Task: estimate the PBEsol, quasi-harmonic to first order result for ThP2 [Pnma].
Answer: orientationally averaged linear TEC α at T = 300 K (GGA-PBEsol) 7.3 10⁻⁶/K, PBEsol mean coefficient of linear thermal expansion (CLTE) between 300 and 1000 K 7.8 10⁻⁶/K and average Grüneisen parameter at 300 K (PBEsol) 1.29

Task: estimate the PBEsol, quasi-harmonic to first order result for Ca2Zn2HfN4 [R-3m].
Answer: orientationally averaged linear TEC α at T = 300 K (GGA-PBEsol) 12.2 10⁻⁶/K, PBEsol mean coefficient of linear thermal expansion (CLTE) between 300 and 1000 K 13.5 10⁻⁶/K, average Grüneisen parameter at 300 K (PBEsol) 2.02 and PBEsol thermal pressure coefficient at 300 K 5.49 MPa/K

Q: What does PBEsol, quasi-harmonic to first order give for MgCrO4 (magnesium chromate) [Cmcm]?
A: The orientationally averaged linear TEC α at T = 300 K (GGA-PBEsol) is 11.1 10⁻⁶/K, the PBEsol mean coefficient of linear thermal expansion (CLTE) between 300 and 1000 K is 12.9 10⁻⁶/K and the average Grüneisen parameter at 300 K (PBEsol) is 0.82.

Q: What does PBEsol, quasi-harmonic to first order give for Ba(OH)2·H2O [Pm]?
A: The orientationally averaged linear TEC α at T = 300 K (GGA-PBEsol) is 22.7 10⁻⁶/K, the average Grüneisen parameter at 300 K (PBEsol) is 1.03 and the PBEsol thermal pressure coefficient at 300 K is 2.23 MPa/K.

Task: estimate the PBEsol, quasi-harmonic to first order result for Cu2Mg2Se2S [R3m].
Answer: orientationally averaged linear TEC α at T = 300 K (GGA-PBEsol) 19.4 10⁻⁶/K, average Grüneisen parameter at 300 K (PBEsol) 1.97 and PBEsol thermal pressure coefficient at 300 K 4.42 MPa/K

Q: What does PBEsol, quasi-harmonic to first order give for BaZnPF [P4/nmm]?
A: The orientationally averaged linear TEC α at T = 300 K (GGA-PBEsol) is 16.1 10⁻⁶/K, the PBEsol mean coefficient of linear thermal expansion (CLTE) between 300 and 1000 K is 16.9 10⁻⁶/K, the average Grüneisen parameter at 300 K (PBEsol) is 1.46, the coefficient of linear thermal expansion parallel to the a axis at 300 K calculated with PBEsol is 17.2 10⁻⁶/K, the α_b (300 K, PBEsol) is 17.2 10⁻⁶/K and the PBEsol linear thermal expansion coefficient along the c axis at 300 K is 14.0 10⁻⁶/K.

Q: What does PBEsol, quasi-harmonic to first order give for LuPa2Sc2Pt5 [Cmcm]?
A: The orientationally averaged linear TEC α at T = 300 K (GGA-PBEsol) is 8.5 10⁻⁶/K, the PBEsol mean coefficient of linear thermal expansion (CLTE) between 300 and 1000 K is 8.9 10⁻⁶/K, the average Grüneisen parameter at 300 K (PBEsol) is 1.58 and the PBEsol thermal pressure coefficient at 300 K is 3.26 MPa/K.

Q: What does PBEsol, quasi-harmonic to first order give for TiSnS3 [Pnma]?
A: The orientationally averaged linear TEC α at T = 300 K (GGA-PBEsol) is 17.3 10⁻⁶/K, the PBEsol mean coefficient of linear thermal expansion (CLTE) between 300 and 1000 K is 17.4 10⁻⁶/K, the average Grüneisen parameter at 300 K (PBEsol) is 0.93 and the PBEsol thermal pressure coefficient at 300 K is 1.73 MPa/K.

Task: estimate the PBEsol, quasi-harmonic to first order result for LiLaB2O5 [C2221].
Answer: orientationally averaged linear TEC α at T = 300 K (GGA-PBEsol) 13.2 10⁻⁶/K, PBEsol mean coefficient of linear thermal expansion (CLTE) between 300 and 1000 K 15.1 10⁻⁶/K and average Grüneisen parameter at 300 K (PBEsol) 1.26

Task: estimate the PBEsol, quasi-harmonic to first order result for RhHgPb [P4/mbm].
Answer: orientationally averaged linear TEC α at T = 300 K (GGA-PBEsol) 13.3 10⁻⁶/K, PBEsol mean coefficient of linear thermal expansion (CLTE) between 300 and 1000 K 13.6 10⁻⁶/K and average Grüneisen parameter at 300 K (PBEsol) 1.94

Task: estimate the PBEsol, quasi-harmonic to first order result for Rb2PtC2 [P-3m1].
Answer: orientationally averaged linear TEC α at T = 300 K (GGA-PBEsol) 20.1 10⁻⁶/K, average Grüneisen parameter at 300 K (PBEsol) 1.19, PBEsol thermal pressure coefficient at 300 K 1.59 MPa/K, coefficient of linear thermal expansion parallel to the a axis at 300 K calculated with PBEsol 33.1 10⁻⁶/K, α_b (300 K, PBEsol) 33.1 10⁻⁶/K and PBEsol linear thermal expansion coefficient along the c axis at 300 K -5.9 10⁻⁶/K

Task: estimate the PBEsol, quasi-harmonic to first order result for Y2ScPt3 [Immm].
Answer: orientationally averaged linear TEC α at T = 300 K (GGA-PBEsol) 10.0 10⁻⁶/K, PBEsol mean coefficient of linear thermal expansion (CLTE) between 300 and 1000 K 10.4 10⁻⁶/K and average Grüneisen parameter at 300 K (PBEsol) 1.81

Q: What does PBEsol, quasi-harmonic to first order give for RbNaCdTe2 [I-4m2]?
A: The orientationally averaged linear TEC α at T = 300 K (GGA-PBEsol) is 32.9 10⁻⁶/K, the average Grüneisen parameter at 300 K (PBEsol) is 1.47 and the PBEsol thermal pressure coefficient at 300 K is 1.76 MPa/K.

Task: estimate the PBEsol, quasi-harmonic to first order result for RbLuF4 [P21/m].
Answer: orientationally averaged linear TEC α at T = 300 K (GGA-PBEsol) 21.2 10⁻⁶/K, average Grüneisen parameter at 300 K (PBEsol) 1.62 and PBEsol thermal pressure coefficient at 300 K 4.17 MPa/K

Task: estimate the PBEsol, quasi-harmonic to first order result for BaSr4O5 [I4/m].
Answer: orientationally averaged linear TEC α at T = 300 K (GGA-PBEsol) 13.8 10⁻⁶/K, PBEsol mean coefficient of linear thermal expansion (CLTE) between 300 and 1000 K 14.6 10⁻⁶/K, average Grüneisen parameter at 300 K (PBEsol) 1.69 and PBEsol thermal pressure coefficient at 300 K 3.61 MPa/K

Task: estimate the PBEsol, quasi-harmonic to first order result for NaAlS2 [R-3m].
Answer: orientationally averaged linear TEC α at T = 300 K (GGA-PBEsol) 16.5 10⁻⁶/K, average Grüneisen parameter at 300 K (PBEsol) 1.43, PBEsol thermal pressure coefficient at 300 K 2.97 MPa/K, coefficient of linear thermal expansion parallel to the a axis at 300 K calculated with PBEsol 13.5 10⁻⁶/K, α_b (300 K, PBEsol) 13.5 10⁻⁶/K and PBEsol linear thermal expansion coefficient along the c axis at 300 K 22.5 10⁻⁶/K